First-principles data

Compound	Space group	System	Theory	Remark	Result
TiIrPdCu	F-43m	(110) surface, 4.3 Å film	r2SCAN+SOC	doubtful: the cells may differ in a second way, such as a distortion that only some of them made, so their differences needn't come from the stated change	work function 4.56 eV
B₂Hf	P3̄m1	sulfur atom occupying a boron lattice site (S(B)), on 1 of 36 sublattice sites	r2SCAN meta-GGA	-	average DOS within approximately ±0.4 eV of the Fermi level 0.169 states/eV per atom
t-LaO₄V	-	zinc atom occupying a vanadium lattice site (Zn(V)), on 1 of 6 sublattice sites	r2SCAN meta-GGA	-	substitution energy 11.28 eV
Al4CO4	Cmc21	(110) surface, 9.6 Å film	rSCAN	-	ionisation energy 4.21 eV